InGaS3 (P61), (10-10) surface by band alignment (HSE06, as a correction to r2SCAN+rVV10) (remark: about 0.3 eV more on a face of like energy) -> barrier for holes from CdTe by HSE06 at the most stable face 0.98 eV
MgSeO4 (Cmcm), (1 1 2) surface plane by band alignment (HSE06, as a correction to r2SCAN+rVV10) (remark: about 0.3 eV less on a face of like energy) -> barrier for holes from CdTe by HSE06 at the most stable face 3.81 eV